Computed values

TiTaSi4 [Amm2] | DFT-PBEsol | volume: 14.3 Å³/atom
LiAlTe2 [R3m] | DFT-PBEsol | hole mass (harmonic mean over directions): 0.467 m_e